Calculated properties

Pm-3m NdZn(111) on P-3m1 Ba5Nb4O15(0001) by r2SCAN+rVV10 -> shortest distance across 2.29 Å, interface dipole 1.50 eV
vertical GaS/BiOI heterostructure of monolayers by r2SCAN+rVV10 -> binding energy 11.8 meV/Å², spacing 3.61 Å, interface dipole 0.0115 eV
Ge(111) (Fd-3m) on top of InN(10-10) (P6_3mc) by r2SCAN+rVV10 with HSE06 band edges -> valence offset (film less substrate) 1.43 eV, conduction offset (film less substrate) 1.42 eV
vertical SnS2/InSe heterostructure of monolayers by HSE06 with r2SCAN's spin-orbit shift -> computed lower sheet's gap 2.39 eV, computed upper sheet's gap 2.46 eV